DFT results

compound, symmetry, case, method, result
SC16 GaAs, -, +1% axial strain in the [110] direction, MACE-MPA-0 (machine-learned potential), strain energy per atom 0.545 meV/atom; uniaxial stress σ (positive in tension) 0.793 GPa
ScCu₃O₆, No. 65, "uniaxially strained by -1.5% along [010], zero transverse strain", SevenNet-0 (machine-learned potential), strain energy per atom 2.035 meV/atom; uniaxial stress σ (positive in tension) -4.253 GPa
Ti₂Al₂C₃, No. 12, +2.25% shear deformation between [001] and [010], SevenNet-0 (machine-learned potential), strain energy per atom 1.660 meV/atom; shearing stress (τ) 2.017 GPa
InGaN₂, No. 160, +3.6% shear deformation between [112̄0] and [11̄00], GFN1-xTB (tight binding), strain energy per atom 2.475 meV/atom; shearing stress (τ) 1.486 GPa